Calculations on the (010) surface of YWO4 in Cmmm (3.4 Å film) with LDA yield a density of electronic states g(E) within roughly 0.2 eV on either side of the Fermi level of 0.588 states/eV per atom.
With HSE06, we obtain for Zr2Co2Al in Immm a density of electronic states g(E) within roughly 0.2 eV on either side of the Fermi level of 0.577 states/eV per atom.
With PBEsol, we obtain for the (001) surface of Fe3Si4 in C2/m (13.3 Å film) a density of electronic states g(E) within roughly 0.2 eV on either side of the Fermi level of 0.791 states/eV per atom, a spin polarisation near the Fermi level of -12.96 % and a highest spin moment of any atom of 1.566 Bohr magnetons.
Calculations on Sn$_4$SbP$_2$ in R$\bar{3}$m, rhombohedral with HISS (remark: doubtful) yield a density of electronic states g(E) within roughly 0.2 eV on either side of the Fermi level of 0.272 states/eV per atom.
With PBEsol, we obtain for the Ti$_3$WAl$_2$C$_2$ (11$\bar{2}$0) surface in P3m1, trigonal (4.5 Å thick film) a density of electronic states g(E) within roughly 0.2 eV on either side of the Fermi level of 0.741 states/eV per atom.
With PBEsol, we obtain for the Ta$_2$WC$_3$ (001) surface in I4/mmm, tetragonal (13.2 Å thick film) a density of electronic states g(E) within roughly 0.2 eV on either side of the Fermi level of 0.403 states/eV per atom.
With BEEF-vdW, we obtain for a (010) film of Mg2ZnSi (about 8 Å thick (on the ordered crystal's own axes), with Ca for the outermost Mg) a density of electronic states g(E) within roughly 0.2 eV on either side of the Fermi level of 0.494 states/eV per atom.
Calculations on the Ir$_2$Pt (0001) surface in P$\bar{3}$m1, trigonal (6.7 Å thick film) with r²SCAN+SOC yield a density of electronic states g(E) within roughly 0.2 eV on either side of the Fermi level of 1.524 states/eV per atom.
Calculations on a (10$\bar{1}$0) thin film of Nb$_6$CN$_2$ (film thickness ~9 Å, plane indexed on the ordered lattice, Ti replacing the outermost Nb atoms) with PBEsol yield a density of electronic states g(E) within roughly 0.2 eV on either side of the Fermi level of 0.506 states/eV per atom.
With vdW-DF2, we obtain for the Co$_4$Ni$_3$ (100) surface in Immm, orthorhombic (4.9 Å thick film) a density of electronic states g(E) within roughly 0.2 eV on either side of the Fermi level of 1.265 states/eV per atom, a spin polarisation near the Fermi level of -74.40 % and a highest spin moment of any atom of 1.797 Bohr magnetons.
Calculations on the (100) surface of La3Bi2Te in Immm (9.2 Å film) with PBEsol yield a density of electronic states g(E) within roughly 0.2 eV on either side of the Fermi level of 0.572 states/eV per atom.
Calculations on SrPtAgGa$_2$ in P4/nmm, tetragonal with HSE06 yield a density of electronic states g(E) within roughly 0.2 eV on either side of the Fermi level of 0.448 states/eV per atom.